First-principles data

| crystal | system | theory | remark | result |
|---|---|---|---|---|
| Cl interstitial near the amorphous Al₂O₃/amorphous InGaZnO₄ interface | interface 1, 0.9 Å inside the a-InGaZnO₄, the +1 charge state binding to 1 Ga and 1 Zn, the -1 state to 1 Ga and 1 Zn | HISS | one site in one model; includes a wider rearrangement of the stack; involves a charge at which the stack's own anions bond to each other; the defect moves or rebonds away from this site; not converged with the cell's size; the same calculation in HSE06 missed its lab check | effective correlation energy U (charge 0) -1.23 eV |
| V_C near the interface of SiO₂ on the 4H polytype of SiC, (11-20) face | 4H-SiC side of interface 1, depth 6.9 Å, site with 4 Si neighbors | TASK | one site in one model; the same calculation in HSE06 missed its lab check | effective correlation energy U (charge +1) 0.04 eV; effective correlation energy U (charge 0) 1.27 eV; effective correlation energy U (charge -1) -0.28 eV |
| an O vacancy near the interface of amorphous ZrO2 on amorphous SiO2 | 4.0 Å into the amorphous ZrO2 from interface 2, at a site bonded to 3 Zr | TASK | one site in one model; the same calculation in HSE06 missed its lab check | effective correlation energy U (charge 0) 1.23 eV |
| interstitial O near the interface of amorphous HfO2 on amorphous InGaZnO4 | 1.1 Å into the amorphous InGaZnO4 from interface 1, bonded to 1 Hf + 1 O + 1 Zn at charge +2, bonded to 2 In + 1 Zn at charge -2 | TASK | one site in one model; includes a wider rearrangement of the stack; the defect moves or rebonds away from this site; not converged with the cell's size; the same calculation in HSE06 missed its lab check | effective correlation energy U (charge +1) -0.17 eV; effective correlation energy U (charge 0) 0.53 eV; effective correlation energy U (charge -1) 0.15 eV |
| H interstitial near the amorphous Al₂O₃/amorphous Si₃N₄ interface | host a-Al₂O₃, depth from interface 1: 4.6 Å, bonded neighbors: 1 O at q = +1, 1 Al at q = -1 | r2SCAN | one site in one model; the H stays a proton, with its electrons on the stack's own atoms; its depth differs with its charge; the same calculation in HSE06 missed its lab check | effective correlation energy U (charge 0) -2.86 eV |
| N at the O site near the SiO₂-on-GaN polar-face interfaces | 2.0 Angstrom into the amorphous SiO₂ layer from interface 2, the N-face (000-1) GaN/SiO₂ interface, site bonded to 1 Ga, 1 Si | HISS | one site in one model; the same calculation in HSE06 missed its lab check | effective correlation energy U (charge +1) 0.63 eV; effective correlation energy U (charge 0) 0.62 eV |
| oxygen vacancy near the HfO₂/GaN(0001) interface | 0.8 Å into amorphous HfO₂ from interface 1 (Ga face, (0001), of GaN), site bonded to 1 Ga + 2 Hf | HSE06 | one site in one model; includes a wider rearrangement of the stack; not converged with the cell's size; a lower structure may be missing; this method missed its lab check | effective correlation energy U (charge +1) -0.01 eV |
| N_O near the a-HfO₂/a-InGa₃Zn₂O₈ interface | 0.1 Å from interface 1 in a-InGa₃Zn₂O₈, coordinated by 2 Hf and 1 In | HSE06 | one site in one model; includes a wider rearrangement of the stack; not converged with the cell's size; this method missed its lab check | effective correlation energy U (charge +4) 0.51 eV; effective correlation energy U (charge +3) 0.46 eV |
| vacant oxygen site near the boundary between the Al₂O₃ overlayer and indium-terminated InP(001) | 3.5 Å into the amorphous Al2O3 from interface 1, the upper cation-terminated (001) face of InP against Al2O3, at a site bonded to 3 Al | HISS | one site in one model; includes a wider rearrangement of the stack; a lower structure may be missing; the same calculation in HSE06 missed its lab check | effective correlation energy U (charge +1) -1.64 eV |
| Zn_Hf near the a-HfO₂/a-InGaZn₄O₇ interface | distance to interface 1 = 5.9 Å, in a-HfO₂, O coordination number 6 | TASK | one site in one model; includes a wider rearrangement of the stack; involves a charge at which the stack's own anions bond to each other; not converged with the cell's size; the same calculation in HSE06 missed its lab check | effective correlation energy U (charge -1) -0.88 eV |
| a Ga vacancy near the interface of Al2O3 on Ga-terminated GaAs(001) | 3.2 Å into the GaAs from interface 1, the upper cation-terminated (001) face of GaAs against Al2O3, at a site bonded to 4 As | HSE06 | one site in one model; includes a wider rearrangement of the stack; the defect moves or rebonds away from this site; not converged with the cell's size; this method missed its lab check | effective correlation energy U (charge +2) -0.19 eV; effective correlation energy U (charge +1) 1.07 eV; effective correlation energy U (charge 0) -0.29 eV |
| In_Si near the a-SiO₂/a-InGaZnO₄ interface | distance to interface 1 = 1.4 Å, in a-SiO₂, O coordination number 4 | TASK | one site in one model; the same calculation in HSE06 missed its lab check | effective correlation energy U (charge 0) -0.19 eV |
| interstitial O in amorphous In-Ga-Zn-O with an In:Ga:Zn atomic ratio of 2:1:2 | at a site where it rests at charge 0 as a peroxide ion, with O bonded to Ga at 1.97 Å, In at 2.24 Å, and O bonded to Zn at 1.98 Å, Zn at 2.00 Å, Zn at 2.43 Å | DD-PBE0 | a learned potential made the glass; not checked against measurements, and a related check on crystals missed; a single hole may be bound too weakly; one site in one model; a lower form exists; includes a lasting rearrangement of the glass | effective correlation energy U -0.86 eV |
| single aluminum vacancy near the interface of fully strained Al₀.₅Ga₀.₅N on (0001)-oriented GaN | 3.5 Å inside Al₀.₅Ga₀.₅N, measured from interface 2 with the N-polar (000-1) face of GaN, bonded to 4 N | TASK | one site in one model; the defect moves or rebonds away from this site; not converged with the cell's size; the same calculation in HSE06 missed its lab check | effective correlation energy U (charge +3) 1.06 eV |
| Ga_Hf near the a-HfO₂/a-In₃GaZn₂O₈ interface | distance to interface 1 = 1.9 Å, in a-HfO₂, O coordination number 8 | HSE06 | one site in one model; includes a wider rearrangement of the stack; involves a charge at which the stack's own anions bond to each other; not converged with the cell's size; this method missed its lab check | effective correlation energy U (charge 0) -1.05 eV |
| O vacancy in the vicinity of the a-Al₂O₃/a-ZrO₂ interface | distance to interface 1 = 1.9 Å, in a-Al₂O₃, Al coordination number 3 | HSE06 | one site in one model; includes a wider rearrangement of the stack; not converged with the cell's size; a lower structure may be missing; this method missed its lab check | effective correlation energy U (charge +1) -3.04 eV |
| Si vacancy near the Si₃N₄/Si(001) interface | 9.3 Å into Si from interface 1, 4-fold Si-coordinated site | r2SCAN | one site in one model; a nearby site is lower; a lower state of another sort isn't counted; the defect moves or rebonds away from this site; the same calculation in HSE06 missed its lab check | effective correlation energy U (charge 0) 0.27 eV |
| an O vacancy near the interface of Al2O3 on As-terminated In0.5Ga0.5As(001) | 1.3 Å into the amorphous Al2O3 from interface 2, the lower As-terminated (001) face of In0.5Ga0.5As against Al2O3, at a site bonded to 3 Al | r2SCAN | one site in one model; includes a wider rearrangement of the stack; not converged with the cell's size; a lower structure may be missing; the same calculation in HSE06 missed its lab check | effective correlation energy U (charge +1) -1.41 eV |
| O interstitial near the m-HfO₂(001)/a-SiO₂ interface | 0.3 Å into the monoclinic HfO2 from interface 2, bonded to 2 O at charge +2, bonded to 2 Hf + 1 Si at charge -2 | HSE06 | one site in one model; the defect moves or rebonds away from this site; its depth differs with its charge; this method missed its lab check | effective correlation energy U (charge +1) 1.35 eV; effective correlation energy U (charge 0) 0.89 eV |
| interstitial O near the interface of Al2O3 on GaN(0001) | 3.8 Å into the amorphous Al2O3 from interface 1, the Ga face, (0001), of GaN against Al2O3, bonded to 2 Al + 1 Ga at charge 0, bonded to 2 Al + 1 Ga at charge -2 | HISS | one site in one model; includes a wider rearrangement of the stack; the defect moves or rebonds away from this site; the same calculation in HSE06 missed its lab check | effective correlation energy U (charge -1) -0.95 eV |
| missing O atom near the interface of an Al₂O₃ film on Si(001) | 2.3 Å from the lower Si(001) interface (interface 2) into the amorphous Al₂O₃, bonded to 3 Al atoms | HSE06 | one site in one model; includes a wider rearrangement of the stack; not converged with the cell's size; a lower structure may be missing; this method missed its lab check | effective correlation energy U (charge +1) 0.30 eV |
| O interstitial near SiO₂ on both polar faces of Al₀.₂₅Ga₀.₇₅N | 5.1 Å into the Al0.25Ga0.75N from interface 2, the N face, (000-1), of Al0.25Ga0.75N against SiO2, bonded to 2 Al + 2 Ga at charge +2, bonded to 3 Al at charge -2 | r2SCAN | one site in one model; includes a wider rearrangement of the stack; the defect moves or rebonds away from this site; the same calculation in HSE06 missed its lab check | effective correlation energy U (charge +1) 0.41 eV; effective correlation energy U (charge 0) 1.42 eV |
| threefold-coordinated In atom (two P neighbors, one O neighbor, one dangling bond) near the HfO₂/In-terminated InP(001) interface | in InP, 1.0 Å from the lower cation-terminated InP(001)/HfO₂ interface (no. 2) | HISS | one site in one model; the carrier is trapped on other atoms nearby; a charge may be bound only by the small cell; the same calculation in HSE06 failed its lab check on Si and SiC | effective correlation energy U (charge 0) -0.32 eV |
| interstitially incorporated Fe close to where the SiO₂ film meets the Si(001) substrate in model 2 | depth 1.5 Å in Si (interface 1), bonded to 4 O in charge state +2 and to 6 Si in charge state -2 | HISS | one site in one model; includes a wider rearrangement of the stack; the defect moves or rebonds away from this site; a charge may be bound only by the small cell | effective correlation energy U (charge 0) 0.44 eV |